crystal; space group; case; functional; result
Ni4AgAuSn2; P4/mmm; -0.75% biaxial strain in the (001) plane; MACE-MPA-0 (machine-learned potential); "strain-induced change in total energy 0.223 meV per atom; average of the two in-plane principal stresses (tension taken as positive) -0.316 GPa"
RuGe; No. 221; [001] axis strained uniaxially by +2.4%; GGA-PBE; "strain-induced change in total energy 7.894 meV per atom; uniaxial tensile stress (negative in compression) 7.263 GPa"
SnGeSi4; No. 8; +2.4% strain along [100], no Poisson relaxation; GFN1-xTB (tight binding); "strain-induced change in total energy 6.068 meV per atom; uniaxial tensile stress (negative in compression) 3.072 GPa"
Al3Ir; No. 166; -2.4% strain along [1-100], no Poisson relaxation; PET-OMAD-S (machine-learned potential); "strain-induced change in total energy 5.529 meV per atom; uniaxial tensile stress (negative in compression) -4.945 GPa"